DFT results

Formula  Functional  Remark  Result
non-crystalline In0.4Zn0.32Sn0.28O1.48  r²SCAN+rVV10  a learned potential made the glass  density ρ 6.455 g/cm³; E 109 GPa; mean coordination of the cations 5.29; average bond distance 2.088 Å; ΔEf -1.72 eV atom⁻¹
non-crystalline Ga0.3As0.11Se0.59  r²SCAN with HSE06's shift  a learned potential made the glass  n(1550 nm) 2.621
amorphous Si56Ba31Zr13 oxynitride with 14% N  r2SCAN meta-GGA  a learned potential made the glass  εs 10.6
amorphous Al71Si18Na11 oxide  r²SCAN+rVV10  a learned potential made the glass  density ρ 2.816 g/cm³; E 115 GPa; mean coordination of the cations 4.49; average bond distance 1.870 Å; ΔEf -3.09 eV atom⁻¹
non-crystalline SiOxNy (O:N = 15:85)  r²SCAN with HSE06's shift  a learned potential made the glass  theoretical Tauc gap energy ET 4.66 eV; n(633 nm) 1.979
amorphous Ni79Zr21  r2SCAN meta-GGA  a learned potential made the glass  density ρ 8.528 g/cm³; mean coordination number (MCN) 12.1; average bond distance 2.603 Å; ΔEf -0.239 eV atom⁻¹
amorphous Ga37Sn30Si22Ge11 oxide  r2SCAN meta-GGA  a learned potential made the glass  εs 9.97
non-crystalline HfZrBaAlOxNy (Hf:Zr:Ba:Al = 41:30:17:12, O:N = 75:25)  r²SCAN+rVV10  a learned potential made the glass  density ρ 6.953 g/cm³; E 117 GPa; mean coordination of the cations 6.00; average bond distance 2.254 Å; ΔEf -3.05 eV atom⁻¹
non-crystalline Hf0.52Ti0.37Ta0.11O2.055  r²SCAN+rVV10  a learned potential made the glass  density ρ 7.441 g/cm³; E 137 GPa; mean coordination of the cations 6.17; average bond distance 2.042 Å; ΔEf -3.49 eV atom⁻¹
non-crystalline Ge0.16Te0.68Se0.16  r²SCAN+rVV10  a learned potential made the glass  density ρ 5.273 g/cm³; E 18.4 GPa; mean coordination number (MCN) 2.42; average bond distance 2.662 Å; ΔEf 0.0304 eV atom⁻¹
amorphous Hf87La13 oxynitride with 41% N  r2SCAN meta-GGA  a learned potential made the glass  εs 24.1
non-crystalline Ta0.37Hf0.35Ge0.22W0.06O2.245  r²SCAN with HSE06's shift  a learned potential made the glass  theoretical Tauc gap energy ET 4.47 eV; n(633 nm) 1.993
non-crystalline SiYOxNy (Si:Y = 78:22, O:N = 68:32)  a learned potential  -  density ρ 3.214 g/cm³; number of atoms per unit volume 76.53 atoms/nm³; average cation CN 4.527
non-crystalline Zn0.61In0.29Si0.1O1.245  r2SCAN meta-GGA  a learned potential made the glass  εs 13.1
amorphous Nb57Ti28Ta15 oxide  r2SCAN meta-GGA  a learned potential made the glass  εs 24.9
non-crystalline Sn0.69In0.26Zn0.05O1.82  r²SCAN with HSE06's shift  a learned potential made the glass  theoretical Tauc gap energy ET 2.20 eV; n(633 nm) 2.094